Simulation summary

- GaSi<sub>2</sub>As (I-42d, No. 122), temperature: 300: Boltzmann equation in PET-OMAD (on a structure that the potential relaxed and DFT didn't) phonon mean free path at 50% cumulative lattice thermal conductivity at 300 K (BTE, machine-learning potential) 349.0 nm
- Rb2LiSbTe4 (I-42m), temperature: 300: Boltzmann equation in PET-MAD (on a structure that the potential relaxed and DFT didn't) phonon mean free path at 50% cumulative lattice thermal conductivity at 300 K (BTE, machine-learning potential) 6.5 nm